Simulation summary

Task: estimate the r2SCAN+rVV10 shifted to the HSE06 gap result for NbOF3 (P42/mnm).
Answer: refractive index at long wavelengths 1.85, electronic permittivity 3.43, refractive index at 589 nm 1.90, birefringence at long wavelengths 0.430, birefringence at 589 nm 0.493 and Abbe number 26

Q: What does DFT (r2SCAN) give for Al₁₂FeHf₃ (P4/mmm)?
A: The Curie Weiss temperature is -498 K.

Q: What does DFT (r2SCAN) give for Cr₂InO₈Tl (C2/m)?
A: The mean Bader charge (Tl) is 0.92 e, the mean Bader charge (In) is 2.10 e, the mean Bader charge (Cr) is 2.21 e and the mean Bader charge (O) is -0.93 e.

Task: estimate the DFT (r2SCAN) result for HfMg₂Pt₃ (P3̄m1).
Answer: plasma frequency 5.75 eV, rms Fermi velocity 6.90 ×10⁵ m/s, resistivity times mean free path 10.8 ×10⁻¹⁶ Ω m², lowest plasma frequency 5.61 eV, highest plasma frequency 5.81 eV and resistivity times mean free path along best axis 10.6 ×10⁻¹⁶ Ω m²